Calculated properties

formula  symmetry  theory  result
SrMnSbF  P4/nmm  r²SCAN  average net Bader charge per Sr atom 1.61 e; average net Bader charge per Mn atom 0.65 e; average net Bader charge per Sb atom -1.38 e; average net Bader charge per F atom -0.88 e
VFe3Pt4  Pmma  r²SCAN  average net Bader charge per V atom 1.28 e; average net Bader charge per Fe atom 0.73 e; average net Bader charge per Pt atom -0.87 e
Cr2Zn2Al7  C2/m  r²SCAN  average net Bader charge per Cr atom -0.89 e; average net Bader charge per Zn atom -1.25 e; average net Bader charge per Al atom 0.61 e
Ca2MnAlS5  Cmc21  r²SCAN  average net Bader charge per Ca atom 1.54 e; average net Bader charge per Mn atom 1.32 e; average net Bader charge per Al atom 2.35 e; average net Bader charge per S atom -1.35 e
copper molybdenum sulfide (CuMo3S4)  P-1  r²SCAN  average net Bader charge per Cu atom 0.59 e; average net Bader charge per Mo atom 1.00 e; average net Bader charge per S atom -0.90 e
CaAu5  F-43m  r²SCAN  average net Bader charge per Ca atom 1.50 e; average net Bader charge per Au atom -0.30 e
Fe6Ge5  C2/m  r²SCAN  average net Bader charge per Fe atom 0.18 e; average net Bader charge per Ge atom -0.22 e
Ca2LaPd intermetallic  Pnma  r²SCAN  average net Bader charge per Ca atom 1.16 e; average net Bader charge per La atom 0.12 e; average net Bader charge per Pd atom -2.44 e
FeTi2(PO4)3  R-3c  r2SCAN+U  average net Bader charge per Fe atom 1.58 e; average net Bader charge per Ti atom 2.34 e; average net Bader charge per P atom 3.91 e; average net Bader charge per O atom -1.50 e
Rh3PtSn intermetallic  P-1  r²SCAN  average net Bader charge per Rh atom -0.16 e; average net Bader charge per Pt atom -0.43 e; average net Bader charge per Sn atom 0.91 e
UAt4  C2/m  r2SCAN+rVV10  average net Bader charge per U atom 1.83 e; average net Bader charge per At atom -0.46 e
manganese tantalum sulfide (MnTa2S6)  C2/m  r2SCAN+rVV10  average net Bader charge per Mn atom 1.00 e; average net Bader charge per Ta atom 2.06 e; average net Bader charge per S atom -0.85 e
Mg2Pd5InSi2  P4/mbm  r²SCAN  average net Bader charge per Mg atom 1.63 e; average net Bader charge per Pd atom -0.94 e; average net Bader charge per In atom 0.52 e; average net Bader charge per Si atom 0.45 e
Y5Au4Al intermetallic  P4/mmm  r²SCAN  average net Bader charge per Y atom 1.67 e; average net Bader charge per Au atom -1.75 e; average net Bader charge per Al atom -1.34 e
wolframite-type ZnMoO4  -  r²SCAN  average net Bader charge per Zn atom 1.46 e; average net Bader charge per Mo atom 2.85 e; average net Bader charge per O atom -1.08 e
La3GeP  Pmmn  r2SCAN+rVV10  average net Bader charge per La atom 1.27 e; average net Bader charge per Ge atom -1.93 e; average net Bader charge per P atom -1.88 e
C11H18F3NO3  P21/m  r2SCAN+rVV10  average net Bader charge per C atom 0.47 e; average net Bader charge per H atom 0.10 e; average net Bader charge per O atom -1.24 e; average net Bader charge per N atom -1.11 e; average net Bader charge per F atom -0.68 e
Ba8RhAg6 intermetallic  R-3  r²SCAN  average net Bader charge per Ba atom 1.10 e; average net Bader charge per Rh atom -1.73 e; average net Bader charge per Ag atom -1.17 e
Pb3Fe2(PO4)4  P21/c  r2SCAN+U  average net Bader charge per Pb atom 1.52 e; average net Bader charge per Fe atom 2.07 e; average net Bader charge per P atom 3.87 e; average net Bader charge per O atom -1.51 e
CrSbSe4  C2/m  r2SCAN+rVV10  average net Bader charge per Cr atom 1.25 e; average net Bader charge per Sb atom 1.23 e; average net Bader charge per Se atom -0.62 e
Mg6CuSi  Amm2  r²SCAN  average net Bader charge per Mg atom 1.00 e; average net Bader charge per Cu atom -2.93 e; average net Bader charge per Si atom -3.06 e
lanthanum magnesium silver germanide (LaMgAgGe2)  I-4m2  r²SCAN  average net Bader charge per La atom 1.50 e; average net Bader charge per Mg atom 1.56 e; average net Bader charge per Ag atom -0.58 e; average net Bader charge per Ge atom -1.23 e
C8H8Cl4N4Zn  Cmcm  r2SCAN+rVV10  average net Bader charge per Zn atom 1.16 e; average net Bader charge per C atom 0.53 e; average net Bader charge per N atom -1.35 e; average net Bader charge per H atom 0.35 e; average net Bader charge per Cl atom -0.70 e
AgZnIrF6  P-31c  r²SCAN  average net Bader charge per Ag atom 0.85 e; average net Bader charge per Zn atom 1.51 e; average net Bader charge per Ir atom 1.71 e; average net Bader charge per F atom -0.68 e